First-principles data

formula, symmetry, method, calculated direct band gap [eV], calculated E_g^SOC [eV], "calculated direct gap E_g,dir with spin-orbit coupling included [eV]"
Cu2CdSiTe2S2, Fmm2, HSE, 1.25, 1.13, 1.19